Calculated properties

Crystal	Space group	System	Functional	Result
orthorhombic EuIrPt	Imma	-	MACE-MPA-0 (machine-learned potential)	transverse speed of sound in a polycrystal 1.923 km/s; elastic Debye temperature 240.0 K
tetragonal La₄Pt₂Pd₆Al₇Ni	P4̄2m	well-separated dopants	DFT-LDA	density of states within about 0.4 eV of the Fermi level 0.719 states/eV per atom
orthorhombic La₃Cu₄Al₂In₂	Fmm2	-	r2SCAN meta-GGA	density of states within about 0.4 eV of the Fermi level 0.424 states/eV per atom
tetragonal Mg₃Si₂	P4/mbm	As-for-Si substitution (As(Si)), 1 in every 16 substituted	HSE06 hybrid DFT	density of states within about 0.4 eV of the Fermi level 0.265 states/eV per atom